- Sc₂NbZn(110) surface [P4/mmm], 6.5 Å thick film: HSE03 work function φ 3.54 eV
- CrCoPt₂(100) surface [I4/mmm], 5.6 Å thick film: DFT-r2SCAN (remark: not the ground state) work function φ 4.89 eV
- Ti3Ni5 [P4/mmm], (110) surface, 8.7 Å film: WC work function φ 3.88 eV
- Sc₂Pt₂Ga, thin (100)-oriented layer, approximately 8 Å thick, indexed in the ordered unit cell, with Sn on the outermost Ga sites: DFT-HSE06 work function φ 4.29 eV
- CeRu₂P₂(100) surface [I4/mmm], 8.0 Å thick film: DFT-PBEsol work function φ 3.93 eV
- Mg₃Ge₂(101) surface [P4₃2₁2], 9.9 Å thick film: DFT (LDA) work function φ 4.02 eV
- Sc₂PdSi₂, thin (100)-oriented layer, approximately 13 Å thick, indexed in the ordered unit cell, with Mg on the outermost Sc sites: DFT-PBEsol work function φ 4.13 eV
- ZrAuZn₂(110) surface [Fm3̄m], 4.5 Å thick film: DFT-HSE06 work function φ 3.92 eV
- RhCu4Al5 [P4/m], (110) surface, 4.6 Å film: HISS work function φ 4.25 eV
- Si₄CGe₃(100) surface [I4̄2m], 5.2 Å thick film: DFT-r2SCAN work function φ 4.59 eV
- CaPtSiGe₂(100) surface [I4mm], 4.4 Å thick film: DFT-r2SCAN work function φ 4.40 eV
- RuPt₈(110) surface [I4/mmm], 17.6 Å thick film: vdW-DF-cx work function φ 5.60 eV
- MoPd₅(010) surface [Cmmm], 5.8 Å thick film: DFT (LDA) work function φ 4.71 eV
- Rh2Pt3 [I4/mmm], (110) surface, 7.7 Å film: BEEF-vdW work function φ 5.64 eV
- MnRu₂As(110) surface [Fm3̄m], 4.2 Å thick film: DFT (LDA) work function φ 4.79 eV
- WMo, (111) film, about 7 Å thick, with Nb for the outermost W: DFT-PBEsol work function φ 3.61 eV